Calculated properties

According to r2SCAN ΔSCF, a Ga atom (neighbours O at 1.90, 1.93, 2.04, 2.05, 2.10 and 2.12 Å; nearest metal Ga at 2.87 Å; 2.66 Å from the defect) at interstitial H (charge +1; as a hydroxyl; nearest metals Ga at 2.3 Å, Ga at 2.6 Å, Ga at 2.7 Å, Ga at 2.7 Å and Ga at 2.9 Å) in amorphous-phase Ga₂O₃ (remark: not checked against measurements; a learned potential made the glass; without the cell's charged background, about 0.2 eV higher per unit of positive charge) has a core-level Ga 2p binding-energy shift (relative to its element's mean in the defect-free film) of 0.34 eV. According to LAK ΔSCF on r2SCAN geometries, a Ga atom (neighbours O at 1.82, 1.85 and 1.86 Å; H at 1.63 Å; nearest metal Ga at 3.10 Å; 1.63 Å from the defect) at an O vacancy holding two H (charge 0; as two H on metals; the missing O was bonded to 2 In and 2 Ga; nearest metals Ga at 2.0 Å, Ga at 2.0 Å, In at 2.6 Å, In at 2.6 Å and Ga at 3.5 Å) in amorphous oxide of In and Ga in the atomic ratio 2:1 (remark: not checked against measurements; a learned potential made the glass) has a core-level Ga 2p binding-energy shift (relative to its element's mean in the defect-free film) of 0.37 eV.